Simulation summary

Formula & Space group & System & Functional & Remark & Result \\
\hline
the Si-terminated fluorite CoSi2(111) / 4 atomic planes of bcc Mo(110) / Si-terminated fluorite CoSi2(111) junction & - & listed from the bottom up, matched at 8:15:8 surface cells, strained by up to 3%, each crystal's close-packed rows turned from the last one's by 5° then 5°, the two leads aligned & DFT-r2SCAN & this method missed its lab check; an idealized interface & work of adhesion (between the Mo and the upper CoSi2) 3.64 J/m² \\
CHCOH adsorbate on Ru(10-11) & - & - & RPBE//rev-vdW-DF2 & the same calculation in rev-vdW-DF2 missed its lab check & adsorption energy (negative if bound) -3.06 eV; formation energy (against CH4(g), H2O(g) and H2(g)) 2.58 eV \\
amorphous InGaZnO_x (In/Ga/Zn molar ratio 5/1/6) & - & Zn atom (bonded to 4 O; 3.22 Å from the defect) at interstitial H (charge -1; as a hydroxyl; nearest metals Zn at 2.4 Å, Ga at 2.5 Å, Zn at 2.6 Å, In at 2.8 Å and In at 3.0 Å) & DFT-r2SCAN & not checked against measurements; a learned potential made the glass; it may ionize in a larger cell; metals trap two of the electrons, and in HSE06 such forms are almost never as stable as charge +1; without the cell's charged background, about 0.2 eV higher per unit of positive charge; with the core hole its sign may differ & initial-state Zn 1s binding-energy shift (relative to its element's mean in the defect-free film) 0.01 eV; initial-state Zn 1s binding-energy shift (relative to the same atom without the defect) 0.15 eV \\
homogeneous gas-phase protolytic reaction between ZrF$_{4}$ and CH$_{3}$OH producing Zr(CH$_{3}$O)F$_{3}$ and HF & - & - & transition-state theory with Eckart tunneling on CCSD(T)//ωB97X-D3(BJ) & the same calculation in ωB97M-V missed its lab check on rates; overstated, as the saddle lies below the reactants; its basis overbinds saddles with such heavy atoms, so the barrier is probably too low & log10 of the rate constant in cm³ molecule⁻¹ s⁻¹ (100 °C, high-pressure limit) -12.9; log10 of the rate constant in cm³ molecule⁻¹ s⁻¹ (200 °C, high-pressure limit) -13.0; log10 of the rate constant in cm³ molecule⁻¹ s⁻¹ (300 °C, high-pressure limit) -13.1; log10 of the rate constant in cm³ molecule⁻¹ s⁻¹ (400 °C, high-pressure limit) -13.2 \\
fluorinated monoclinic HfO2(-111), with 18.3 F per nm² & - & Al atom (in CH3Al; bonded to C, and to 3 F of the surface) of reacted AlMe3 (split into CH3Al (on F) and C2H6 (with no bond to the surface)), coverage 0.76 per nm² & HSE06 ΔSCF on r2SCAN+rVV10 geometries & not checked against measurements; the surface is metastable, as it has a lower form; other products may be lower & core-level Al 2p3/2 binding-energy shift (relative to Al bonded to 3 C in gaseous AlMe3) 3.26 eV \\
amorphous InGaZnO4 (cooled at 270 K/ps) & - & In atom (bonded to 5 O; 2.82 Å from the defect) at interstitial H (charge -1; as H on metal; nearest metals In at 1.8 Å, Zn at 2.1 Å, In at 2.8 Å, Ga at 3.1 Å and Zn at 3.3 Å) & HSE06 on r2SCAN geometries & such values missed their lab check, which had only other elements; a learned potential made the glass; usually not the lowest form at this charge; includes a lasting rearrangement of the glass & quadrupole coupling C_Q of ¹¹⁵In -158 MHz \\
aluminum-doped ZrO$_{2}$, monoclinic P21/c polymorph, 6.25% cation-site substitution, 1.56% of O sites vacant as compensation & - & in-plane lattice fixed to the polar phase's (001) plane at -3% biaxial strain, most stable orientation of this phase, one Zr$_{30}$Al$_{2}$O$_{63}$ special quasirandom structure & r2SCAN+rVV10 & - & mean Born effective charge of Al 3.36 e; mean Born effective charge of Zr 5.26 e; mean Born effective charge of O -2.61 e \\
Sr$_{2}$HfO$_{4}$ in the Ruddlesden-Popper structure & - & epitaxial (001) film at 0% misfit strain, P42/ncm symmetry, axes referred to the undistorted Ruddlesden-Popper cell, a ≤ b & r2SCAN+rVV10 & this method missed its lab check; r2SCAN+rVV10 missed a lab check of how strain shifts anatase's soft mode & soft-mode frequency along a 135 cm-1; soft-mode frequency along b 135 cm-1; soft-mode frequency along c 164 cm-1; soft-mode share of the ionic permittivity along a 0.17; soft-mode share of the ionic permittivity along b 0.17; soft-mode share of the ionic permittivity along c 0.20 \\
bare Cu(111) & - & surface Cu atom (bonded to 9 Cu, and to 2 Ge of the adsorbate; 0.2 Å above the adsorbate-free surface's top heavy atom) beside intact adsorbed Ge2H6, coverage 1.14 per nm² & r2SCAN ΔSCF on r2SCAN+rVV10 geometries & its lab check passed, but had no case like this; partly dissociated, with a bond stretched by over 18%; at best metastable, as a reacted form is lower & core-level Cu 2p3/2 binding energy (from the Fermi level, calibrated to one measured line) 933.17 eV; core-level Cu 2p3/2 binding-energy shift (relative to the substrate's own line) 0.37 eV; initial-state part of the Cu 2p3/2 shift (relative to the substrate's own line) 0.56 eV; final-state (screening) part of the Cu 2p3/2 shift (relative to the substrate's own line) -0.19 eV \\
amorphous organosilicate dielectric (SiCOH) averaging 0.67 methyl groups per silicon atom (simulated as Si$_{27}$C$_{18}$O$_{45}$H$_{54}$) & - & reaction Si-O + H2S → Si-SH + H-O of one molecule with one Si-O bond, for one representative 1.62 Å Si–O bond, attacked Si coordinated by 4 O, leaving O by 2 Si, Si–O–Si angle 139° & PBE0-D3(BJ) on r2SCAN+rVV10 geometries & not checked against measurements; the glass is a bond-switching model & energy of the molecule beside the bond before it reacts (relative to the free gas and the empty glass) -0.42 eV \\
zinc-blende cadmium telluride & - & point defect Pt$_{\mathrm{Cd}}$ & r2SCAN+rVV10 with HSE06 band edges & a further charge may be stable & highest stable charge 1 e; lowest stable charge -1 e \\
gaseous GaMeF2 & - & name: difluoro(methyl)gallium & binary-encounter-Bethe (BEB) theory on Hartree-Fock orbitals with an ωB97M-V threshold & not checked against measurements & total electron-impact ionization cross section at 15 eV 0.194 Å²; total electron-impact ionization cross section at 20 eV 1.26 Å²; total electron-impact ionization cross section at 30 eV 3.47 Å²; total electron-impact ionization cross section at 50 eV 5.80 Å²; total electron-impact ionization cross section at 70 eV 6.71 Å²; total electron-impact ionization cross section at 100 eV 7.05 Å² \\
gas-phase dissociation GeMe3(dmae)⁺ → GeMe3⁺ + dmae & - & dmae: 2-dimethylaminoethoxo & ωB97M-V//ωB97X-D3(BJ) & not checked against measurements & dissociation energy at 0 K 3.04 eV \\
TaF₅/AlCl₃/H₂ thermal ALD of Al₃Ta (dosed in that order) on Al-terminated Al₃Ta(110) & - & doses: 10 Pa for 2 s then 100 Pa for 10 s then 100 Pa for 10 s, with 5 s purges & a mean-field microkinetic model on RPBE//rev-vdW-DF2 (worse than guessing on published processes) & this model missed its lab check; saturation is unsure, as dense layers rebuild the surface; no growth of Al3Ta; that may be false, as this functional puts deposition too far uphill; not yet steady & net Al growth per cycle (100 °C) 0.00 atoms/nm²; net Ta growth per cycle (100 °C) 0.0079 atoms/nm² \\
Fe2P-type Pt2Ge & P-62m & r2SCAN structure & LAK + Boltzmann transport with a constant relaxation time & the same calculation in r2SCAN missed its lab check on Hall coefficients for a constant mean free path; the mean Hall coefficient's sign depends on the scattering that is assumed & ordinary weak-field Hall coefficient at 295 K (negative if electron-like) (field along a) 2.92 ×10⁻¹⁰ m³/C; ordinary weak-field Hall coefficient at 295 K (negative if electron-like) (field along c) -5.91 ×10⁻¹⁰ m³/C; ordinary weak-field Hall coefficient at 295 K (negative if electron-like) (averaged over directions) -0.025 ×10⁻¹⁰ m³/C \\
reaction Al(CH3)2* → Al(CH3)* + CH3* on Al/Ni-terminated NiAl(110) precovered with 6.4 CH per nm² & - & A = 0.94 nm² & rev-vdW-DF2 & this method puts whole depositions too far uphill; the layer rearranges into a lower form than its reference; the layer has a lower arrangement that the search missed & reaction energy (each species adsorbed separately) 0.24 eV \\